compound; space group; case; theory; result
tetragonal cadmium lanthanum nitride CdLa2N2; I4/mmm; -; GGA-PBEsol; "in-plane ρ0 × λ (⊥ c) 29.45 10⁻¹⁶ Ω m²; out-of-plane (c-axis) ρλ product 15.23 10⁻¹⁶ Ω m²; Poisson's ratio (Voigt–Reuss–Hill average) 0.249; polycrystalline P-wave velocity 4.873 km s⁻¹; transverse wave speed cT in a polycrystalline solid 2.816 km s⁻¹; Debye temperature from elastic wave velocities 349.6 K"
Ta2V2CN; P-3m1; -; GGA-PBEsol; "in-plane ρ0 × λ (⊥ c) 12.58 10⁻¹⁶ Ω m²; out-of-plane (c-axis) ρλ product 14.29 10⁻¹⁶ Ω m²; Poisson's ratio (Voigt–Reuss–Hill average) 0.286; polycrystalline P-wave velocity 6.126 km s⁻¹; transverse wave speed cT in a polycrystalline solid 3.356 km s⁻¹; Debye temperature from elastic wave velocities 486.4 K"
TiAl3-type TaNi3; -; -; r²SCAN; "in-plane ρ0 × λ (⊥ c) 12.62 10⁻¹⁶ Ω m²; out-of-plane (c-axis) ρλ product 14.69 10⁻¹⁶ Ω m²"
hexagonal ordered Zr0.5Ti0.5N; P-6m2; -; r2SCAN+D3(BJ)-ATM; "in-plane ρ0 × λ (⊥ c) 23.97 10⁻¹⁶ Ω m²; out-of-plane (c-axis) ρλ product 8.101 10⁻¹⁶ Ω m²"
tetragonal ScTiPd2 intermetallic; P4/mmm; -; GGA-PBEsol; "in-plane ρ0 × λ (⊥ c) 7.071 10⁻¹⁶ Ω m²; out-of-plane (c-axis) ρλ product 6.795 10⁻¹⁶ Ω m²"
tetragonal LaSc2Ga2 intermetallic; I4/mmm; -; GGA-PBEsol; "in-plane ρ0 × λ (⊥ c) 23.21 10⁻¹⁶ Ω m²; out-of-plane (c-axis) ρλ product 16.40 10⁻¹⁶ Ω m²; Poisson's ratio (Voigt–Reuss–Hill average) 0.269; polycrystalline P-wave velocity 4.736 km s⁻¹; transverse wave speed cT in a polycrystalline solid 2.662 km s⁻¹; Debye temperature from elastic wave velocities 308.5 K"
Pt2IrCu3; P4/mmm; -; GGA-PBEsol; "in-plane ρ0 × λ (⊥ c) 5.333 10⁻¹⁶ Ω m²; out-of-plane (c-axis) ρλ product 10.00 10⁻¹⁶ Ω m²; Poisson's ratio (Voigt–Reuss–Hill average) 0.359; polycrystalline P-wave velocity 4.554 km s⁻¹; transverse wave speed cT in a polycrystalline solid 2.138 km s⁻¹; Debye temperature from elastic wave velocities 303.7 K"
tetragonal barium cobalt silicide BaCo2Si2; I4/mmm; -; r²SCAN; "in-plane ρ0 × λ (⊥ c) 30.59 10⁻¹⁶ Ω m²; out-of-plane (c-axis) ρλ product 20.70 10⁻¹⁶ Ω m²; Poisson's ratio (Voigt–Reuss–Hill average) 0.221; polycrystalline P-wave velocity 5.194 km s⁻¹; transverse wave speed cT in a polycrystalline solid 3.109 km s⁻¹; Debye temperature from elastic wave velocities 386.0 K"
tetragonal MgTaCu2 intermetallic; P4/mmm; -; r²SCAN; "in-plane ρ0 × λ (⊥ c) 7.226 10⁻¹⁶ Ω m²; out-of-plane (c-axis) ρλ product 11.26 10⁻¹⁶ Ω m²"
rock-salt ZrN; Fm-3m; -3% biaxial strain in the (111) plane; TM; "in-plane ρ0 × λ (⊥ c) 6.960 10⁻¹⁶ Ω m²; out-of-plane (c-axis) ρλ product 6.988 10⁻¹⁶ Ω m²; energy difference ΔE with respect to the unstrained lattice 30.14 meV/atom; mean in-plane stress (negative in compression) -14.08 GPa"
tetragonal LaScCu2 intermetallic; P4/mmm; in the unit cell of LaScZn2; r²SCAN; "in-plane ρ0 × λ (⊥ c) 10.33 10⁻¹⁶ Ω m²; out-of-plane (c-axis) ρλ product 15.23 10⁻¹⁶ Ω m²"
hcp Al; P63/mmc; -; GGA-PBEsol; "in-plane ρ0 × λ (⊥ c) 4.949 10⁻¹⁶ Ω m²; out-of-plane (c-axis) ρλ product 4.433 10⁻¹⁶ Ω m²"
rhombohedral V2CGe; R-3m; -; r²SCAN; "in-plane ρ0 × λ (⊥ c) 6.592 10⁻¹⁶ Ω m²; out-of-plane (c-axis) ρλ product 8.129 10⁻¹⁶ Ω m²"
Rh2Cu; I4/mmm; on the lattice of Au2Cu; GGA-PBEsol; "in-plane ρ0 × λ (⊥ c) 5.929 10⁻¹⁶ Ω m²; out-of-plane (c-axis) ρλ product 8.248 10⁻¹⁶ Ω m²"
trigonal HfV2C2N; P3m1; -; GGA-PBEsol; "in-plane ρ0 × λ (⊥ c) 11.62 10⁻¹⁶ Ω m²; out-of-plane (c-axis) ρλ product 40.05 10⁻¹⁶ Ω m²; Poisson's ratio (Voigt–Reuss–Hill average) 0.229; polycrystalline P-wave velocity 7.745 km s⁻¹; transverse wave speed cT in a polycrystalline solid 4.591 km s⁻¹; Debye temperature from elastic wave velocities 708.2 K"
tetragonal HfPdGa2 intermetallic; P4/mmm; -; r²SCAN; "in-plane ρ0 × λ (⊥ c) 10.09 10⁻¹⁶ Ω m²; out-of-plane (c-axis) ρλ product 12.49 10⁻¹⁶ Ω m²"
rhombohedral zirconium platinum silicide ZrPtSi2; R-3m; -; SG4; "in-plane ρ0 × λ (⊥ c) 22.01 10⁻¹⁶ Ω m²; out-of-plane (c-axis) ρλ product 19.29 10⁻¹⁶ Ω m²"
Na; Im-3m; -1.5% biaxial strain in the (111) plane; r2SCAN+D3(BJ)-ATM; "in-plane ρ0 × λ (⊥ c) 13.78 10⁻¹⁶ Ω m²; out-of-plane (c-axis) ρλ product 13.81 10⁻¹⁶ Ω m²; mean in-plane stress (negative in compression) -0.249 GPa"
hexagonal BaPtZn intermetallic; P-6m2; -; r²SCAN; "in-plane ρ0 × λ (⊥ c) 21.50 10⁻¹⁶ Ω m²; out-of-plane (c-axis) ρλ product 34.75 10⁻¹⁶ Ω m²"
rhombohedral strontium iridium germanide SrIrGe2; R-3m; -; r²SCAN; "in-plane ρ0 × λ (⊥ c) 11.86 10⁻¹⁶ Ω m²; out-of-plane (c-axis) ρλ product 76.99 10⁻¹⁶ Ω m²"
omega-phase Ti; -; -; r²SCAN; "in-plane ρ0 × λ (⊥ c) 18.32 10⁻¹⁶ Ω m²; out-of-plane (c-axis) ρλ product 20.69 10⁻¹⁶ Ω m²"
tetragonal CdTiTa intermetallic; P4/nmm; -; GGA-PBEsol; "in-plane ρ0 × λ (⊥ c) 11.11 10⁻¹⁶ Ω m²; out-of-plane (c-axis) ρλ product 38.83 10⁻¹⁶ Ω m²; Poisson's ratio (Voigt–Reuss–Hill average) 0.302; polycrystalline P-wave velocity 4.220 km s⁻¹; transverse wave speed cT in a polycrystalline solid 2.249 km s⁻¹; Debye temperature from elastic wave velocities 285.0 K"
hexagonal LaAg2Al3 intermetallic; P6/mmm; -; GGA-PBEsol; "in-plane ρ0 × λ (⊥ c) 16.44 10⁻¹⁶ Ω m²; out-of-plane (c-axis) ρλ product 21.85 10⁻¹⁶ Ω m²; Poisson's ratio (Voigt–Reuss–Hill average) 0.265; polycrystalline P-wave velocity 5.073 km s⁻¹; transverse wave speed cT in a polycrystalline solid 2.867 km s⁻¹; Debye temperature from elastic wave velocities 353.2 K"
tetragonal Zr4AuAg intermetallic; P4/mmm; -; GGA-PBEsol; "in-plane ρ0 × λ (⊥ c) 18.64 10⁻¹⁶ Ω m²; out-of-plane (c-axis) ρλ product 15.21 10⁻¹⁶ Ω m²; Poisson's ratio (Voigt–Reuss–Hill average) 0.341; polycrystalline P-wave velocity 4.466 km s⁻¹; transverse wave speed cT in a polycrystalline solid 2.194 km s⁻¹; Debye temperature from elastic wave velocities 267.8 K"
trigonal hafnium zirconium titanium nitride HfZrTiN3; P3m1; -; GGA-PBEsol; "in-plane ρ0 × λ (⊥ c) 7.927 10⁻¹⁶ Ω m²; out-of-plane (c-axis) ρλ product 8.735 10⁻¹⁶ Ω m²; Poisson's ratio (Voigt–Reuss–Hill average) 0.242; polycrystalline P-wave velocity 7.426 km s⁻¹; transverse wave speed cT in a polycrystalline solid 4.333 km s⁻¹; Debye temperature from elastic wave velocities 646.1 K"
tetragonal calcium zinc platinum nitride Ca2ZnPtN; P4/mmm; -; GGA-PBEsol; "in-plane ρ0 × λ (⊥ c) 15.39 10⁻¹⁶ Ω m²; out-of-plane (c-axis) ρλ product 12.81 10⁻¹⁶ Ω m²; Poisson's ratio (Voigt–Reuss–Hill average) 0.277; polycrystalline P-wave velocity 4.566 km s⁻¹; transverse wave speed cT in a polycrystalline solid 2.536 km s⁻¹; Debye temperature from elastic wave velocities 323.0 K"
tetragonal YCu2Sn intermetallic; I4/mmm; in the unit cell of YRh2Sn; r²SCAN; "in-plane ρ0 × λ (⊥ c) 13.16 10⁻¹⁶ Ω m²; out-of-plane (c-axis) ρλ product 12.99 10⁻¹⁶ Ω m²"
face-centered cubic Au; -; under uniaxial strain of +1.5% in the [001] direction; OFR2; "in-plane ρ0 × λ (⊥ c) 8.427 10⁻¹⁶ Ω m²; out-of-plane (c-axis) ρλ product 8.358 10⁻¹⁶ Ω m²"
MgNi2P2; I4/mmm; -; GGA-PBEsol; "in-plane ρ0 × λ (⊥ c) 12.58 10⁻¹⁶ Ω m²; out-of-plane (c-axis) ρλ product 8.746 10⁻¹⁶ Ω m²; Poisson's ratio (Voigt–Reuss–Hill average) 0.363; polycrystalline P-wave velocity 6.299 km s⁻¹; transverse wave speed cT in a polycrystalline solid 2.917 km s⁻¹; Debye temperature from elastic wave velocities 415.7 K"
Hf3Pd2Zn; P4mm; -; GGA-PBEsol; "in-plane ρ0 × λ (⊥ c) 12.93 10⁻¹⁶ Ω m²; out-of-plane (c-axis) ρλ product 36.95 10⁻¹⁶ Ω m²; Poisson's ratio (Voigt–Reuss–Hill average) 0.350; polycrystalline P-wave velocity 4.069 km s⁻¹; transverse wave speed cT in a polycrystalline solid 1.955 km s⁻¹; Debye temperature from elastic wave velocities 251.8 K"
hexagonal Ta2CB; P-6m2; -; r2SCAN+D3(BJ); "in-plane ρ0 × λ (⊥ c) 30.40 10⁻¹⁶ Ω m²; out-of-plane (c-axis) ρλ product 9.802 10⁻¹⁶ Ω m²"
Ba2ZnAgN; P4/mmm; -; GGA-PBEsol; "in-plane ρ0 × λ (⊥ c) 19.14 10⁻¹⁶ Ω m²; out-of-plane (c-axis) ρλ product 9.001 10⁻¹⁶ Ω m²; Poisson's ratio (Voigt–Reuss–Hill average) 0.283; polycrystalline P-wave velocity 3.538 km s⁻¹; transverse wave speed cT in a polycrystalline solid 1.948 km s⁻¹; Debye temperature from elastic wave velocities 221.4 K"